Task: estimate the hybrid DFT (HSE06) result for ordered In0.75Ga0.25Sb (P-43m).
Answer: computed direct gap Eg^dir 0.40 eV

Task: estimate the r2SCAN+rVV10 result for Nb3Au2 (I4/mmm).
Answer: density ρ 12.77 g cm⁻³, energy relative to competing phases -30 meV per atom, cohesive energy 5.78 eV atom⁻¹ and DOS at EF 0.67 per eV per atom

Q: What does DFT (r2SCAN) give for Cu5Au7 (P4/mmm)?
A: The G-modulus is 27 GPa and the modulus of elasticity in tension is 76 GPa.

Q: What does DFT (PBEsol) give for a (201)-oriented surface of Sc3Se2S2 (C2/m)?
A: The surface energy γ is 0.59 J/m^2.

Q: What does DFT (r2SCAN) give for Mg2Mn3O8 (C2/m)?
A: The bulk elastic modulus is 155 GPa.

Task: estimate the DFT (PBEsol) result for Ti4Nb3Mo2 (P-1).
Answer: density ρ 7.45 g cm⁻³, energy relative to competing phases 26 meV per atom and DOS at EF 1.34 per eV per atom

Task: estimate the DFT (r2SCAN) result for a dilute Al impurity in diniobium carbide (P-3m1).
Answer: solution enthalpy ΔH_sol of aluminum 1.06 eV, aluminum solution energy E_sol at saturation 1.73 eV and ΔV_rel(Al) -2.4 Å³

Q: What does HSE06 with spin-orbit coupling where it matters, over all directions give for cubic spinel zinc indate?
A: The me* is 0.24 m₀.